Calculated properties

DFT-PBE predicts that YScN2 (space group P4/mmm) (-4.5% uniaxial strain along [100], other dimensions held) has an energy relative to the unstrained structure of 32.01 meV per atom and a σ (uniaxial, tension positive) of -17.92 GPa. DFT-PBEsol predicts that KCuH3 (space group #140) (-1.2% [110] uniaxial strain) (remark: doubtful: the cells may differ in a second way, such as a distortion that only some of them made, so their differences needn't come from the stated change) has an energy relative to the unstrained structure of -0.337 meV per atom and a σ (uniaxial, tension positive) of 0.101 GPa. rev-vdW-DF2 gives graphite (carbon) (space group #194) (+2% equibiaxial strain in (0001), other strain components zero) an energy relative to the unstrained structure of 25.26 meV per atom and an average in-plane stress (tensile positive) of 22.62 GPa. SevenNet-l3i5+D3(BJ) (machine-learned potential) gives InGaS3 (space group #161) (+3% equibiaxial strain in (0001), other strain components zero) an energy relative to the unstrained structure of 20.27 meV per atom and an average in-plane stress (tensile positive) of 4.815 GPa. MACE-MPA-0 (machine-learned potential) gives pre-perovskite lead(II) titanate (space group #87) (-1% [110] uniaxial strain) an energy relative to the unstrained structure of 0.349 meV per atom and a σ (uniaxial, tension positive) of -0.721 GPa. PET-OMat-S (machine-learned potential) gives Nb2CoCuSn2 (space group #156) (+1.5% [1-100] uniaxial strain) an energy relative to the unstrained structure of 1.527 meV per atom and a σ (uniaxial, tension positive) of 1.846 GPa. DFT-PBEsol gives aluminum(III) oxide (Al2O3) (space group #33) (ε_biax = +1% in the (001) plane) an energy relative to the unstrained structure of 2.390 meV per atom and an average in-plane stress (tensile positive) of 4.188 GPa. PET-MAD-S 1.6 (machine-learned potential) gives In3GaTe4 (space group I422) (-3% biaxial strain in the (110) plane) an energy relative to the unstrained structure of 9.416 meV per atom and an average in-plane stress (tensile positive) of -1.680 GPa. rev-vdW-DF2 predicts that Hf2Zr3S7Se3 (space group #156) (ε_biax = +3% in the (0001) plane) has an energy relative to the unstrained structure of 18.26 meV per atom and an average in-plane stress (tensile positive) of 4.118 GPa. DFT-r2SCAN predicts that InGaP2 (space group #156) (+1.8% shear deformation between [1-100] and [11-20]) has an energy relative to the unstrained structure of 0.979 meV per atom and a shear stress component of 0.755 GPa. optB88-vdW gives ScInN2 (space group #123) (-0.75% [001] uniaxial strain) an energy relative to the unstrained structure of 0.473 meV per atom and a σ (uniaxial, tension positive) of -1.645 GPa. PET-OMAD-S (machine-learned potential) gives Sc3In3GaN7 (space group #160) (+2.25% equibiaxial strain in (0001), other strain components zero) an energy relative to the unstrained structure of 16.44 meV per atom and an average in-plane stress (tensile positive) of 9.614 GPa. DFT-PBEsol predicts that GaAl3AsSb3 (space group #8) (ε_biax = +2% in the (100) plane) has an energy relative to the unstrained structure of 7.953 meV per atom and an average in-plane stress (tensile positive) of 2.272 GPa. MACE-MPA-0 (machine-learned potential) predicts that SnGe4Si (space group #156) (ε_biax = -0.75% in the (11-20) plane) has an energy relative to the unstrained structure of 1.063 meV per atom and an average in-plane stress (tensile positive) of -0.931 GPa. PET-OMAD-S+D3(BJ) (machine-learned potential) predicts that HfTiBr5Cl3 (space group #1) (ε_biax = -3% in the (001) plane) has an energy relative to the unstrained structure of 6.263 meV per atom and an average in-plane stress (tensile positive) of -1.333 GPa. PET-OMat-S (machine-learned potential) gives Na4H3F (space group #221) (+1% [110] uniaxial strain) an energy relative to the unstrained structure of 0.223 meV per atom and a σ (uniaxial, tension positive) of 0.513 GPa. vdW-DF-cx gives AuCuSn8 (space group #21) (+0.8% [010] uniaxial strain) an energy relative to the unstrained structure of 0.225 meV per atom and a σ (uniaxial, tension positive) of 0.285 GPa. rigid-ion Morse (force field) predicts that zirconium titanate (ZrTiO4) (space group #31) (-1.5% equibiaxial strain in (001), other strain components zero) has an energy relative to the unstrained structure of 9.380 meV per atom and an average in-plane stress (tensile positive) of -8.905 GPa. PET-MAD-S 1.6 (machine-learned potential) predicts that MgHfSi2O7 (space group #5) (ε_biax = +2.4% in the (010) plane) has an energy relative to the unstrained structure of 9.949 meV per atom and an average in-plane stress (tensile positive) of 5.801 GPa. DFT-PBE gives ScInAl4N6 (space group Cm) (+3% biaxial strain in the (001) plane, other dimensions held) an energy relative to the unstrained structure of 26.55 meV per atom and an average in-plane stress (tensile positive) of 11.27 GPa. PET-MAD-S 1.6 (machine-learned potential) gives perovskite-type RbNbO3 (space group Amm2) (+2% biaxial strain in the (001) plane) an energy relative to the unstrained structure of 9.112 meV per atom and an average in-plane stress (tensile positive) of 5.076 GPa. PET-MAD-S 1.6 (machine-learned potential) predicts that HfZr3N4 (space group #12) (-3% [100] uniaxial strain) has an energy relative to the unstrained structure of 8.867 meV per atom and a σ (uniaxial, tension positive) of -7.851 GPa. PBE+D3(BJ) predicts that Mo3ReS5Se3 (space group #6) (uniaxially strained by +2% along [010], zero transverse strain) has an energy relative to the unstrained structure of 2.902 meV per atom and a σ (uniaxial, tension positive) of 2.583 GPa. PET-OMat-S (machine-learned potential) predicts that CsGaRe2O6 (space group #123) (ε_biax = -1% in the (001) plane) has an energy relative to the unstrained structure of 3.463 meV per atom and an average in-plane stress (tensile positive) of -4.111 GPa. DFT-PBEsol predicts that Ge3Si3N8 (space group R-3m) (+1.2% uniaxial strain along [1-100]) has an energy relative to the unstrained structure of 2.034 meV per atom and a σ (uniaxial, tension positive) of 6.151 GPa. PBE+D3(BJ) predicts that MoSeTe (space group #164) (ε_biax = +1% in the (0001) plane) has an energy relative to the unstrained structure of 2.343 meV per atom and an average in-plane stress (tensile positive) of 1.790 GPa. LDA+U predicts that iron(III) oxychloride (FeOCl) (space group #13) (-0.5% [100] uniaxial strain) (remark: doubtful: it includes the strain energy of another functional's geometry) has an energy relative to the unstrained structure of -3.191 meV per atom. rev-vdW-DF2 predicts that GeSb2S4 (space group #160) (+3% [11-20] uniaxial strain) has an energy relative to the unstrained structure of 4.055 meV per atom and a σ (uniaxial, tension positive) of 1.913 GPa. Buckingham (force field) predicts that anatase (titanium(IV) oxide) (+1% equibiaxial strain in (110), other strain components zero) has an energy relative to the unstrained structure of 2.515 meV per atom and an average in-plane stress (tensile positive) of 3.480 GPa. DFT-PBEsol predicts that Si5Ge2Sn3 (space group #160) (ε_biax = -4.5% in the (0001) plane) (remark: doubtful) has an energy relative to the unstrained structure of 37.26 meV per atom. SevenNet-l3i5 (machine-learned potential) gives tetragonal silicon(IV) sulfide (uniaxially strained by -4.5% along [100], zero transverse strain) an energy relative to the unstrained structure of 7.454 meV per atom and a σ (uniaxial, tension positive) of -2.317 GPa. PET-MAD-S 1.6 (machine-learned potential) gives CdZn2O3 (space group #44) (ε_biax = +0.75% in the (001) plane) an energy relative to the unstrained structure of 0.319 meV per atom and an average in-plane stress (tensile positive) of 0.492 GPa.